GGA-PBEsol gives KLi2AsO4 in I-42m (remark: doubtful) a hole mass (harmonic mean over directions) of 2.816 m_e.
r²SCAN predicts that ordered GeS₀.₅Te₀.₅ in Cm, no. 8 has a hole mass (harmonic mean over directions) of 0.325 m_e.